Simulation summary

We ran r2SCAN+rVV10//rev-vdW-DF2 on COH* dissociation into OH* and C* on Ru(0001) (remark: not checked against measurements) and found that its surface reaction energy ΔE, each adsorbate in its own cell is -0.45 eV.